Calculations on AlO₃Ti in R3c, no. 161 with DFT-LDA yield a formation energy per atom of -3.26 eV per atom.